Computed values

We ran GGA-PBEsol on polar orthorhombic (Pca21) Hf0.5Zr0.5O2 with Fe on 12.5% of the cation sites and compensating vacancies on 3.12% of the O sites (stress-free, one quasi-random Hf14Zr14Fe4O62 cell, single domain, axis 1 the long one and 3 along the polarization as counted from fluorite) (remark: not checked against measurements) and found that its e33 is -1.40 C m⁻², its e31 is -1.70 C m⁻², its e32 is -1.67 C m⁻², its e15 is -0.19 C m⁻² and its e24 is 0.47 C m⁻².

We ran CCSD(T)//PBE0-D3(BJ) on the gas-phase reaction Zr(NHEt)(NMe2)3 → Zr(NMe2)3 + NHEt (remark: not checked against measurements) and found that its bond dissociation enthalpy, ΔH_298 is 390.9 kJ/mol.